With DFT-HSE06, we obtain for Sr4PbTeSe4 (space group I4/m) (remark: doubtful: it includes the strain energy of another functional's geometry) a mixing energy relative to Sr4PbSe5 and Sr4PbTe5 in the I4/m structure of 5.633 meV per atom.